Si3C4 (C2/m, #12), +3% shear strain between [100] and [010]
functional: r2SCAN meta-GGA
electron effective mass: 0.38 m₀

MgPb3Se2Te2 (R3m), -3% biaxial strain in the (10-10) plane, other dimensions held
functional: GGA-PBEsol
remark: doubtful: the gap is so narrow that the bands may be inverted
electron effective mass: 0.19 m₀

C12H6S6 (C2/c), on the lattice of C12H6Se6
functional: PBEsol+D3(BJ)
electron effective mass: 3.63 m₀

C6Cl4S4 (P2_1/c, #14)
functional: mBEEF
electron effective mass: 1.56 m₀